Computed values

At the OFR2 level, LuInB2O6 (space group R-3) shows a ΔE$_f$ of -2.62 eV/atom.
According to GGA-PBEsol, BaSiP2O8 (space group C2/m) (-3% uniaxial strain along [010], other dimensions held) has an energy relative to the unstrained structure of 10.81 meV per atom and a uniaxial stress (tension positive) of -9.539 GPa.
At the PBEsol+SOC level, tetragonal TaRh (space group P4/mmm, No. 123) shows a V/N of 15.4 A^3/atom.
According to HSE, monoclinic Ga$_2$S$_2$Te (space group Cc, No. 9) (-1.5% uniaxial strain along [100]) has a V/N of 26.1 A^3/atom.
At the SCAN+rVV10 level, tetragonal Ta$_3$In (space group P4/mmm, No. 123) shows a theoretical E$_g$ of 0.00 eV.
At the r²SCAN level, rhombohedral Pb$_4$SnSe$_2$Te$_3$ (space group R3m, No. 160) (-4.5% biaxial strain in the (0001) plane) shows an a of 4.292 Å, a c of 57.68 Å, a theoretical density of 8.055 g cm⁻³, an average nearest-neighbor distance of 3.110 Å, a minimum first-shell distance around Sn of 3.125 Å and a longest Sn–X distance (X = first-shell neighbor) of 3.132 Å.
According to LDA, tetragonal MgPtPd$_2$ (space group P4/mmm, No. 123) (-1% biaxial strain in the (001) plane) has an average DOS within approximately ±0.2 eV of the Fermi level of 0.969 states/eV per atom, an average band velocity magnitude at E$_F$ of 3.893 10⁵ m/s, an energy relative to the unstrained structure of 1.384 meV per atom and a mean in-plane stress σ$_∥$ (positive = tensile) of -1.672 GPa.
According to SevenNet-0 (machine-learned potential), L21 ScPt$_2$In has a V/N of 18.0 A^3/atom.
At the HISS level, tetragonal Mg$_5$S$_4$Te (space group I$\bar{4}$m2, No. 119) (+2% biaxial strain in the (001) plane) shows a theoretical E$_g$ of 3.10 eV.
At the rev-vdW-DF2 level, orthorhombic CaAuAs (space group Cmc2$_1$, No. 36) shows a theoretical E$_g$ of 0.00 eV.
According to HSE12, tetragonal Zn$_2$BC$_2$ (space group I4/mmm, No. 139) has a minimum optical phonon frequency ω$_{min}$ at the Γ point (imaginary modes negative) of 132.8 cm⁻¹.
According to LDA, chalcopyrite CdSnAs$_2$ (remark: without LO-TO splitting) has an ω$_{max}$(Γ) of 232 cm⁻¹.
At the HSE06+D3(BJ) level, rhombohedral SrGa$_2$H$_6$ (space group R3m, No. 160) (remark: without LO-TO splitting) shows an ω$_{max}$(Γ) of 1879 cm⁻¹.
According to LAK, tetragonal BaRu$_2$C$_2$ (space group I4/mmm, No. 139) (on the lattice of BaFe2C2) has an average DOS within approximately ±0.2 eV of the Fermi level of 0.665 states/eV per atom.
At the rMS-RPBEl level, AlPt3 (space group Pm-3m) shows an average DOS within approximately ±0.2 eV of the Fermi level of 0.613 states/eV per atom and an average band velocity magnitude at E$_F$ of 3.911 10⁵ m/s.
According to PET-MAD-S 1.6 (machine-learned potential), monoclinic V$_2$Cu (space group P2$_1$/m, No. 11) has an isotropic shear modulus μ (Hill approximation) of 48.79 GPa, a Young's modulus (Voigt–Reuss–Hill average) of 133.2 GPa, a VRH Poisson's ratio of 0.365, a polycrystalline longitudinal sound velocity of 5.618 km/s, a transverse sound velocity v$_t$ of the polycrystalline aggregate of 2.593 km/s and a Debye temperature from elastic constants of 373.6 K.
At the PET-OMat-S (machine-learned potential) level, tetragonal Sc$_3$Ir$_2$Tl (space group P4/mmm, No. 123) shows a highest zone-center phonon frequency of the computed cell of 315.8 cm⁻¹.
At the r²SCAN level, orthorhombic BeZn$_2$Se$_3$ (space group Imm2, No. 44) shows a theoretical density of 5.024 g cm⁻³, an average nearest-neighbor distance of 2.310 Å, an a of 3.876 Å, a b of 11.64 Å, a c of 5.520 Å and a mean Se-site bond distance (CN = 4) of 2.383 Å.
At the GGA-PBEsol level, tetragonal LaAuZn$_3$ (space group I4mm, No. 107) shows a theoretical E$_g$ of 0.00 eV.
According to r²SCAN, orthorhombic Y$_2$PdCuAl$_4$ (space group Amm2, No. 38) has a ΔE$_f$ of -0.69 eV/atom.
According to PET-MAD-S 1.6 (machine-learned potential), trigonal NbTaMo$_4$ (space group P3m1, No. 156) has an isotropic shear modulus μ (Hill approximation) of 78.89 GPa, a Young's modulus (Voigt–Reuss–Hill average) of 204.5 GPa, an elastic stiffness constant C$_{11}$ of 272.6 GPa, an elastic stiffness constant C$_{12}$ of 120.5 GPa, an elastic stiffness constant C$_{13}$ of 111.7 GPa and an elastic stiffness constant C$_{33}$ of 271.8 GPa.
At the RPA@r²SCAN level, trigonal AgRhS$_2$ (space group P$\bar{3}$m1, No. 164) shows a ΔE$_f$ of -0.41 eV/atom.
At the GGA-PBEsol level, rhombohedral CsNbI$_6$ (space group R$\bar{3}$m, No. 166) shows a theoretical E$_g$ (direct) of 0.476 eV.
According to r²SCAN, monoclinic WMoSiGe$_3$ (space group Cm, No. 8) has a V/N of 14.6 A^3/atom.
According to GGA-PBEsol, KTlPdClBr3 (space group Pm) has a V/N of 32.0 A^3/atom.
According to GGA-PBEsol, Mg3Hf2 (space group R-3m) has an average DOS within approximately ±0.2 eV of the Fermi level of 0.594 states/eV per atom.
At the PET-OMat-S (machine-learned potential) level, Tc2As3P5 (space group P1) shows a V/N of 17.4 A^3/atom.
At the HSEsol level, trigonal Pt$_2$Se$_3$Te (space group P3m1, No. 156) shows a theoretical E$_g$ of 0.00 eV.
At the PET-OMat-S (machine-learned potential) level, tetragonal CaCu$_3$Si (space group I4mm, No. 107) (remark: without LO-TO splitting) shows an ω$_{max}$(Γ) of 328 cm⁻¹.
According to PBE0-1/3, tetragonal Ba$_2$Zn$_2$AsSbF$_2$ (space group P4mm, No. 99) (-1% uniaxial strain along [100]) has a theoretical E$_g$ (direct) of 1.693 eV.
According to r²SCAN+rVV10, trigonal WMo$_2$O$_8$ (space group P$\bar{3}$m1, No. 164) (+3% biaxial strain in the (0001) plane) has a strain perpendicular to the (0001) plane of -8.732 %.
At the GGA-PBEsol level, orthorhombic InGa$_6$P$_7$ (space group Imm2, No. 44) shows an ε$_s$ of 13.0.